According to r2SCAN + SOC, Ca4Nb2O9 in P1 has a r2SCAN gap with the coupling of 3.04 eV. According to r2SCAN shifted to the HSE06 gap, Na2W4O13 in C2/m has a refractive index at 589 nm (at 46° from a) of 2.12, a refractive index at 589 nm (at 39° from c) of 2.19 and a refractive index at 589 nm (along b) of 2.37. According to r2SCAN, RhPdZnSn in I-4m2 has an interband ε2 (3 eV) of 11 and an interband ε2 (5 eV) of 8.0. At the r2SCAN+rVV10 shifted to the HSE06 gap level, CsPbDyI6 in P312 shows a refractive index at 589 nm (across c) of 2.13 and a refractive index at 589 nm (along c) of 2.07. At the r2SCAN+rVV10 level, C40H28MnN2O6 in P-1 shows a formation energy of -0.14 eV/atom. At the r2SCAN level, Cr3NiSb4 in P-3m1 shows a magnetisation of 0.32 T and a spin polarisation at Fermi level of 51 %. According to r2SCAN + SOC, Lu3AuO6 in P-1 has a r2SCAN gap with the coupling of 2.13 eV. According to r2SCAN+rVV10, SrMgSb2 in I4/mmm has a mean interband ε2 from 800 to 2500 nm of 4.9.